How well do first-principles methods describe Dy3CuSnSe7 (P63)?

### Density
| source | value | notes |
|---|---|---|
| r²SCAN+rVV10 | 7.11 g/cm³ | calculated |
| r2SCAN | 6.97 g/cm³ | calculated |
| lab | 7.1505 g/cm³ | hexagonal, calculated from lattice parameters |